{"compound": "YAB (YAl3(BO3)4)", "space_group": "R32", "system": "Si on Al's site, in the growth that favours it most", "method": "r²SCAN with HSE06 band edges", "formation energy for EF in the middle of the band gap [eV]": 0.64}